ωB97M-V//ωB97X-D3(BJ) gives the gas-phase dissociation BaMe2⁻ → BaMe⁻ + CH3 (remark: not checked against measurements) a ΔE_diss(0 K) of 1.83 eV. PBE0-D3(BJ) predicts that gaseous SeClBr has a permanent electric dipole moment of 0.90 D, a HOMO energy, E_HOMO of -6.92 eV, a calculated E_gap (HOMO-LUMO) of 4.02 eV, an E_ZPVE of 5.2 kJ mol⁻¹, a standard molar entropy at 298 K of 312 J/(mol K) and a strongest infrared absorption peak, harmonic wavenumber of 422 cm-1. PBEsol predicts that La2Ni5C3 (P4/mbm) (r2SCAN structure) has a Sharvin conductance per unit area through the (001) plane of 0.101 ×10¹⁵ S/m², a Sharvin conductance per unit area through the (100) plane of 0.110 ×10¹⁵ S/m², a Sharvin conductance per unit area through the (110) plane of 0.104 ×10¹⁵ S/m², a Sharvin conductance per unit area through the (101) plane of 0.105 ×10¹⁵ S/m² and a Sharvin conductance per unit area through the (111) plane of 0.106 ×10¹⁵ S/m². binary-encounter-Bethe (BEB) theory on Hartree-Fock orbitals with an ωB97M-V threshold predicts that gaseous AsMe2Ph (name: dimethyl(phenyl)arsine) (remark: not checked against measurements) has a k_ion (Maxwellian electrons, kBT = 2 eV) of 1.2e-15 m³/s, a k_ion (Maxwellian electrons, kBT = 3 eV) of 7.2e-15 m³/s, a k_ion (Maxwellian electrons, kBT = 5 eV) of 3.8e-14 m³/s and a k_ion (Maxwellian electrons, kBT = 10 eV) of 1.7e-13 m³/s. PBEsol gives HfO2 in the monoclinic P21/c phase, V substituting on 6.25% of cation sites and N on 3.12% of anion sites (unstressed, disorder represented by a single Hf30V2O62N2 quasirandom cell) a mean static dielectric constant at fixed strain of 19.3, a smallest principal component of the clamped static dielectric tensor of 16.4, an intermediate principal clamped static permittivity ε^S of 20.6 and a highest principal static relative permittivity at constant strain of 20.8. RPBE//rev-vdW-DF2 predicts that the surface reaction cyclo[CH(SiH)CHCHCHCH]* → (C5H5)* + SiH* over the Ni/Si-terminated (111) plane of NiSi has an activation energy from the adsorbed reactant of 0.32 eV. RPBE predicts that tantalum(III) nitride (TaN) (P-6m2) (structure type WC, uniaxial strain ⊥ (0001), laterally clamped) has a σ_true at 1.2% tensile strain of 8.96 GPa, a σ_true at 3% tensile strain of 21.2 GPa, a σ_true at 6% tensile strain of 38.8 GPa, a σ_true at 9% tensile strain of 53.5 GPa and a σ_true at 12% tensile strain of 65.8 GPa. r²SCAN gives Ag in the Σ5 (001) twist grain boundary of BCC Mo (on the most open Mo site of the GB, 1 solute/0.99 nm²) (remark: this method missed its lab check) a solute segregation energy, referenced to a substitutional site in bulk Mo (negative values favour segregation) of -0.94 eV. PBEsol predicts that the densely packed, square-faceted A step on the (111) facet of aluminium (Al) (Fm-3m) (unreconstructed, monatomic step, from vicinal (112), terrace width 6.6 Å) has a reduction in step energy per period due to relaxation of 25 meV, an additional missing neighbours per period along the step compared with the terraces (within 3.41 Å) of 2, a period along the step edge of 2.84 Å and a h_step of 2.32 Å. harmonic transition-state theory on optB88-vdW//rev-vdW-DF2 gives the elementary step CH2C(C)CH* + * → CH2CC* + CH* on Ru(10-11) (remark: the same calculation in rev-vdW-DF2 missed its lab check on barriers) a log10 of the forward rate constant in s⁻¹ at 200 °C of 6.4, a log10 of the forward rate constant in s⁻¹ at 300 °C of 7.6, a log10 of the forward rate constant in s⁻¹ at 400 °C of 8.5 and a log10 kb (s⁻¹ per site, unit coverages) at 300 °C of -0.3. transition-state theory on rev-vdW-DF2//r2SCAN+rVV10 (no better than guessing on published processes) gives the initial uptake of RuO4 after the inhibitor benzotriazole (100 Pa; a layer with a one-molecule gap in each cell wherever it stays) on bare TiN(100) versus amorphous SiO2 with 4.1 OH per nm² (precursor at 10 Pa) (remark: this method missed its lab check on sticking probabilities; first steps on ideal surfaces, not a film's selectivity; one patch of a glass that a learned potential made; the limits are for a further step that takes 1 s or no time; the slab has a lower form; this approach missed its lab check on selectivity; uptake on SiO2 is rough; uptake on TiN(100) is rough) a lower limit of log10(uptake rate on TiN(100) / uptake rate on SiO2) at 150 °C of -1.3, a lower limit of log10(uptake rate on TiN(100) / uptake rate on SiO2) at 250 °C of -1.1, a lower limit of log10(uptake rate on TiN(100) / uptake rate on SiO2) at 350 °C of -1.3, an upper end of the estimated range of log10 of the TiN(100)-to-SiO2 uptake rate ratio at 150 °C of 0.8, an upper end of the estimated range of log10 of the TiN(100)-to-SiO2 uptake rate ratio at 250 °C of 3.0 and an upper end of the estimated range of log10 of the TiN(100)-to-SiO2 uptake rate ratio at 350 °C of 4.2. HSE06 on r2SCAN geometries predicts that an H atom (neighbours Ga at 1.57 Å (which has 3 O), In at 2.35 Å (5 O); nearest O at 2.48 and 2.73 Å) at an O vacancy holding two H (charge +2; as one H on metal and a hydroxyl; the missing O was bonded to 2 In and 1 Ga; nearest metals Ga at 1.8 Å, In at 2.4 Å, Zn at 2.9 Å, In at 3.0 Å and In at 3.7 Å) in amorphous InGaZnO4 (cooled at 270 K/ps) (remark: such values missed their lab check, which had only other elements; a learned potential made the glass) has a ²H quadrupole coupling constant C_Q of 0.088 MHz and an EFG tensor asymmetry of 0.02. HISS gives a Si dangling bond (backed by three Si, a centre of the Pb family) near the interface of Si4O5N2 on a Si(001) substrate (0.9 Å into the Si from interface 1, total charge 0, reaction: Si• + HF → Si-F + H) (remark: one path at one site in one model; the released atom ends up bonded, not free; an end point may not be fully relaxed; the path dips below its start; not checked against measurements) a reaction energy (negative = exothermic) of -0.58 eV. RPBE//r2SCAN+rVV10 predicts that the reaction Si(nPr)Cl3 → Si(nPr)Cl2* + Cl* (Si(nPr)Cl3 = trichloro(propyl)silane) on bare (100) face of TiN (1.16 nm² supercell) (remark: r2SCAN+rVV10 missed its lab check on barriers) has an activation barrier from the adsorbed state of 0.10 eV and an ETS relative to the separated reactants of 0.21 eV. PBEsol (partly with r2SCAN force constants) + T-matrix and Boltzmann transport gives a phosphorus atom occupying an aluminum lattice site (PAl) in aluminium arsenide (AlAs) (charge state +2, free-carrier scattering neglected, defect concentration 1 × 10²⁰ cm⁻³) (remark: the same calculation in r2SCAN missed its lab check on dopants that give free carriers; the defect's scattering is probably a little low) a phonon thermal conductivity degradation (T = 300 K) of 34 % and a defect contribution to the thermal resistivity at 300 K of 7.4 m K/kW. rev-vdW-DF2 predicts that a (201)-oriented surface of rhodium monosilicide (RhSi) (Pnma) (outer planes as cut: Rh/Rh/Si/Si at depths of 0.0/0.2/0.3/1.2 Å, axes: 5.6 × 3.1 × 6.4 Å) (remark: not checked against measurements) has a surface energy (at mid-range chemical potentials) of 2.7 J/m², a surface energy (Si-poor limit) of 2.5 J/m² and a surface energy (Si-rich limit) of 2.9 J/m². r2SCAN with semicore states predicts that an O atom (bonded to 3 In at 2.02 to 2.13 Å) in amorphous oxide with a metal composition of In:Ga:Zn = 10:1:1 (quenched, defect-free, sample ID 2) (remark: such values missed their lab check; a learned potential made the glass) has a ¹⁷O QCC (C_Q) of 4.55 MHz. optB88-vdW//rev-vdW-DF2 predicts that atomic Cl adsorbed on Si-terminated C49-TiSi2(021) (axes a < c < b) (remark: the same calculation in rev-vdW-DF2 missed its lab check) has an adsorption energy, with more negative values meaning stronger binding of -3.72 eV and a formation energy referenced to gas-phase HCl and H2 of -1.52 eV. r2SCAN+rVV10 gives perovskite-type SrTiO3 in which hafnium replaces 1 of the titanium atoms in 4 formula units (P1 structure, (001) film constrained to the SrMoO3 lattice) (remark: not checked against measurements; for one orientation of the dopants) an effective co-ordination number of hafnium of 6, a maximum hafnium offset with respect to its site in the ideal structure of 0.04 Å, an avg. bond distance for Ti of 1.950 Å, a length of the shortest bond to any titanium atom of 1.865 Å, an effective co-ordination number of titanium of 5.7 and a maximum titanium offset with respect to its site in the ideal structure of 0.14 Å. B2GP-PLYP-D3(BJ)//ωB97X-D3(BJ) predicts that the gas-phase dissociation BMe2(OAc) → BMe2 + OAc (remark: not checked against measurements) has a bond dissociation energy D_0 of 5.61 eV. r2SCAN+rVV10 on rescaled r2SCAN geometries gives H trapped at a vacancy in Ta (Im-3m) (remark: not checked against measurements) a log₁₀(N_vac/N_host) for a trapped H fraction of 0.5 at T = 100 °C of -5.4, a log₁₀(N_vac/N_host) for a trapped H fraction of 0.5 at T = 400 °C of -3.2 and a log₁₀(N_vac/N_host) for a trapped H fraction of 0.5 at T = 800 °C of -2.3. PBEsol on HSE06 geometries gives a magnesium atom occupying a silicon lattice site (MgSi) in β-trisilicon tetranitride (P6_3/m) (charge -1, spin 1/2, about Cs symmetry, nucleus: Si with 4 N at 1.64 to 1.77 Å, 3.52 Å from the atom with the most spin, mean of 2 alike) a Voronoi atomic spin population ρ of 0.001 electrons. PBEsol ΔSCF on r2SCAN geometries gives a hydrogen–gallium defect pair (H_i–Ga_Si) in zinc blende Si0.5Ge0.5 (an ordered alloy, charge 0, atom: Ge with 1 H at 1.58 Å and 3 Si at 2.38 Å, 1.6 Å from the defect) (remark: such values missed their lab check; one k-point can split like atoms by about 0.3 eV) a Ge 2p binding energy shift with respect to the pristine bulk of 0.34 eV. r2SCAN-D4//ωB97X-D3(BJ) gives the gas-phase reaction MoOF4 + Si(OH)3(Si(OH)3) → MoO(Si(OH)3)F3 + SiF(OH)3 (second reactant: a molecular model of an oxygen vacancy, which is an Si-Si bond; surface modeled: silica) (remark: not checked against measurements) an enthalpy change from reactants to products at 298 K of -67.2 kJ mol⁻¹.